Computed values

ordered Ba2ZnAs0.5P1.5 (No. 8) by PET-MAD-S 1.6+D3(BJ) (machine-learned potential) → polycrystalline shear wave velocity 2.005 km s⁻¹, Debye temperature ΘD from the average sound velocity 219.3 K
SrFeGe (No. 129) by DFT (PBEsol) (remark: not the ground state) → polycrystalline shear wave velocity 1.995 km s⁻¹, Debye temperature ΘD from the average sound velocity 232.7 K
CoWN2 (P63mc) by DFT (PBEsol) (remark: not the ground state) → polycrystalline shear wave velocity 3.354 km s⁻¹, Debye temperature ΘD from the average sound velocity 516.8 K
Sr2Mg2CdAgSn4 (C222) by PET-MAD-S 1.6 (machine-learned potential) → polycrystalline shear wave velocity 2.097 km s⁻¹, Debye temperature ΘD from the average sound velocity 230.9 K
Na2YAgI2Br4 (No. 1) by hybrid DFT (HSE06) → polycrystalline shear wave velocity 1.232 km s⁻¹, Debye temperature ΘD from the average sound velocity 126.3 K
InAlPSb (P2221) by DFT (PBEsol) → polycrystalline shear wave velocity 2.543 km s⁻¹, Debye temperature ΘD from the average sound velocity 281.7 K
Al4SnO8 (C2/m) by DFT (PBEsol) → polycrystalline shear wave velocity 4.525 km s⁻¹, Debye temperature ΘD from the average sound velocity 682.6 K
CuAgAl2Se2Te2 (P1) by PET-OMAD-S (machine-learned potential) → polycrystalline shear wave velocity 1.986 km s⁻¹, Debye temperature ΘD from the average sound velocity 225.8 K
Rb2Na4Ag2SO3 (No. 6) by hybrid DFT (HSE06) → polycrystalline shear wave velocity 1.951 km s⁻¹, Debye temperature ΘD from the average sound velocity 232.3 K
Co3PtNi2 (No. 156) by DFT (PBEsol) → polycrystalline shear wave velocity 3.177 km s⁻¹, Debye temperature ΘD from the average sound velocity 467.6 K
CuHg2GaTeS3 (No. 8) by PET-OMat-S (machine-learned potential) → polycrystalline shear wave velocity 1.833 km s⁻¹, Debye temperature ΘD from the average sound velocity 209.1 K
MgRuGa (Pmmm) by DFT (PBEsol) → polycrystalline shear wave velocity 2.960 km s⁻¹, Debye temperature ΘD from the average sound velocity 375.6 K
Cd2HgSSe2 (No. 1) by Stillinger-Weber (force field) → polycrystalline shear wave velocity 2.146 km s⁻¹, Debye temperature ΘD from the average sound velocity 237.7 K
MgBe3P2N6 (No. 1) by PET-OMAD-S (machine-learned potential) → polycrystalline shear wave velocity 6.569 km s⁻¹, Debye temperature ΘD from the average sound velocity 1059 K
Cd2SnPbSb4 (No. 82) by MACE-MPA-0 (machine-learned potential) → polycrystalline shear wave velocity 1.337 km s⁻¹, Debye temperature ΘD from the average sound velocity 135.4 K
Pt8NiAu (No. 83) by EAM (force field) → polycrystalline shear wave velocity 1.748 km s⁻¹, Debye temperature ΘD from the average sound velocity 240.0 K
ordered In0.25Ga0.75As0.75Sb0.25 (No. 6) by hybrid DFT (HSE06) → polycrystalline shear wave velocity 2.624 km s⁻¹, Debye temperature ΘD from the average sound velocity 293.4 K
MnNb2Rh3 (P4/mmm) by DFT (PBEsol) (remark: not the ground state) → polycrystalline shear wave velocity 2.850 km s⁻¹, Debye temperature ΘD from the average sound velocity 388.8 K
AlInB2PAs3 (No. 8) by DFT (PBEsol) → polycrystalline shear wave velocity 3.279 km s⁻¹, Debye temperature ΘD from the average sound velocity 412.1 K
CoNi2Ru (No. 139) by SevenNet-0 (machine-learned potential) → polycrystalline shear wave velocity 2.495 km s⁻¹, Debye temperature ΘD from the average sound velocity 369.6 K
CdZn2SeTeS (No. 8) by DFT (PBEsol) → polycrystalline shear wave velocity 2.037 km s⁻¹, Debye temperature ΘD from the average sound velocity 233.1 K
MgCdZn4Te6 (Pmm2) by DFT (PBEsol) → polycrystalline shear wave velocity 1.875 km s⁻¹, Debye temperature ΘD from the average sound velocity 201.6 K
AgAuCuTaTe4 (P222) by DFT (PBEsol) → polycrystalline shear wave velocity 1.466 km s⁻¹, Debye temperature ΘD from the average sound velocity 158.7 K
Rb3Cr3TeS5 (No. 8) by PET-OMat-S (machine-learned potential) → polycrystalline shear wave velocity 2.548 km s⁻¹, Debye temperature ΘD from the average sound velocity 294.6 K